According to r2SCAN+rVV10, NpBeBa2S5 (Cmc21, no. 36) has a mean electron mass of 8.80 m_e.
At the r2SCAN+rVV10 level, BaGe3Se4 (Pm, no. 6) shows a mean electron mass of 0.32 m_e.
At the r2SCAN+rVV10 level, ThBa3S7 (Imm2, no. 44) shows a mean electron mass of 0.58 m_e.
According to r2SCAN+U+rVV10, Co2Fr6O5 (Cm, no. 8) has a mean electron mass of 0.34 m_e.
At the r2SCAN level, NbCeN3 (P21/m, no. 11) shows a mean electron mass of 9.40 m_e.
At the r2SCAN level, CaCd3F8 (Pm-3m) shows a mean electron mass of 0.47 m_e.
At the r2SCAN level, CdMgYbP2 (P3m1, no. 156) shows a mean electron mass of 0.32 m_e.
At the r2SCAN+U level, CoV2O6 (C2/c) shows a mean electron mass of 5.80 m_e.
At the r2SCAN level, Al5C3N (P63/mmc, no. 194) shows a mean electron mass of 0.37 m_e.
According to r2SCAN, Cu3AuS2 (P1) has a mean electron mass of 0.44 m_e.
According to r2SCAN+rVV10, MoV2O8 (Cmm2, no. 35) has a mean electron mass of 1.30 m_e.
According to r2SCAN+rVV10, RbAuSiS3 (C2/m) has a mean electron mass of 0.40 m_e.
At the r2SCAN level, LaLiPH (P4/nmm, no. 129) shows a mean electron mass of 0.35 m_e.
According to r2SCAN+rVV10, C8H7Br2NO (P21/c, no. 14) has a mean electron mass of 12.00 m_e.
At the r2SCAN level, AcWO4Br (C2/m) shows a mean electron mass of 1.90 m_e.
According to r2SCAN+U, CoVAsO6 (P-31c) has a mean electron mass of 1.20 m_e.
According to r2SCAN, NaP7 (I41/acd, no. 142) has a mean electron mass of 1.90 m_e.
According to r2SCAN+rVV10, C8H14N4S (P-1) has a mean electron mass of 15.00 m_e.
According to r2SCAN+rVV10, Na3P3O9·6H2O (P-1, no. 2) has a mean electron mass of 0.57 m_e.
According to r2SCAN+rVV10, ordered Cs0.375Rb0.125K0.5Cl (R-3m, no. 166) has a mean electron mass of 0.44 m_e.
According to r2SCAN+rVV10, C15H12F3N3 (P-1, no. 2) has a mean electron mass of 9.10 m_e.
According to r2SCAN+rVV10, Bi2YS4Cl (C2/m, no. 12) has a mean electron mass of 0.29 m_e.
According to r2SCAN, NbTaSnO6 (P-31c, no. 163) has a mean electron mass of 1.20 m_e.
At the r2SCAN+rVV10 level, Ag2PtBr8 (C2/m) shows a mean electron mass of 1.50 m_e.